DFT results

According to DFT (LDA), a (11-20) slab of Ba<sub>2</sub>N (No. 166) (film 9.9 angstroms in thickness) has a vacuum work function of 2.33 eV.

At the DFT-r2SCAN level, a (101) slab of Al<sub>4</sub>Co<sub>5</sub>Cr (No. 123) (film 11.1 angstroms in thickness) (remark: doubtful) shows a vacuum work function of 4.06 eV.

According to DFT-r2SCAN, a (10-10) slab of Pd<sub>2</sub>ScSn (No. 194) (film 11.6 angstroms in thickness) has a vacuum work function of 3.79 eV.

At the EV93 level, a (100) slab of CuMg<sub>6</sub>Zn (No. 139) (film 11.0 angstroms in thickness) shows a vacuum work function of 3.58 eV.